Calculations on CsCl-type zirconium cobalt with revPBE yield a μ_spin(Zr) of 0.08 Bohr magnetons and a μ_spin(Co) of 1.14 Bohr magnetons. With HSEsol, we obtain for AuBe5-type ZrNi5 (F-43m) a μ_spin(Zr) of 0.25 Bohr magnetons and a μ_spin(Ni) of 0.97 Bohr magnetons. With PBE+D3, we obtain for cubic Laves phase ZrCo2 a μ_spin(Zr) of 0.00 Bohr magnetons and a μ_spin(Co) of 0.00 Bohr magnetons. Calculations on ZrAu2 (I4/mmm) with PBE+D3 yield a μ_spin(Zr) of 0.00 Bohr magnetons. Calculations on Zr2Co (I4/mcm) with rev-vdW-DF2 yield a μ_spin(Zr) of 0.00 Bohr magnetons and a μ_spin(Co) of 0.00 Bohr magnetons. With optB88-vdW, we obtain for L12 Zr3Al a μ_spin(Zr) of 0.00 Bohr magnetons.